DFT results

With GGA-PBE, we obtain for the (100) face of RuAl2 (I4/mmm) (7.9 Å thick layer) an average nearest-neighbor distance ⟨dNN⟩ of 2.579 Å, a slab thickness between the outermost nuclei of 6.299 Å and a separation of the closest pair of atoms of 2.506 Å.
With TPSS, we obtain for the (001) face of rock-salt lutetium nitride (14.1 Å thick layer) (remark: doubtful: it includes the strain energy of another functional's geometry) a surface energy per unit area of 1.23 J/m².
With PET-OMat-S (machine-learned potential), we obtain for Cl substituting for N (next to 4 Ta and 2 W) in TaWN2 (Pmm2) (1 in 16) a ΔE_sub of 5.57 eV.
With optB88-vdW, we obtain for a substitutional tungsten impurity at the titanium site (W(Ti)) (next to 4 C and 2 N) in Ti2CN (P4/mmm) (1 in every 16 substituted) a DOS near EF (about ±0.4 eV) of 0.340 states/eV per atom.
Calculations on the (110) face of B2 IrAl (Pm-3m) (6.3 Å thick layer) with GGA-PBEsol yield a DOS near EF (about ±0.2 eV) of 0.530 states/eV per atom.
With GGA-PBE, we obtain for Ca2PbO4 (calcium plumbate) (Pbam) a static dielectric constant κ of 15.3.
With r²SCAN, we obtain for a neutral cadmium vacancy (V(Cd)) (site 3 of 3) in Cd5ZnSe6 (R3) (supercell of 24 atoms) (remark: doubtful: the moment doesn't fit the electron count, so bands are partly filled on this k-mesh) a net magnetic moment of the simulation cell (spin only) of 1.482 μB and a maximum local spin moment of 0.201 μB.
Calculations on Ga2PAs (R3m) with LDA yield a calculated largest energy gap near the Fermi level of 0.807 eV and a calculated highest occupied to lowest unoccupied eigenvalue gap of 0.807 eV. In experiments on GaP0.5As0.5 (alloy, F-43m), the band gap is 2.05 eV.